First-principles data

r2SCAN gives an O atom (bonded to 1 In and 2 Zn; 3.76 Å from the defect) at interstitial H (charge -1; as H on metal; nearest metals In at 1.8 Å, In at 1.9 Å, Zn at 2.6 Å, Ga at 2.8 Å and In at 3.4 Å) in amorphous InGaZnO4 of low density (5.24 g/cm³) (remark: not checked against measurements; a learned potential made the glass; usually not the lowest form at this charge; includes a lasting rearrangement of the glass; without the cell's charged background, about 0.2 eV higher per unit of positive charge; with the core hole its sign may differ) an initial-state O 1s core-level shift (CLS) from the mean O binding energy in the defect-free film of -0.69 eV and an initial-state O 1s core-level binding energy shift relative to the same atom in the defect-free structure of -0.19 eV.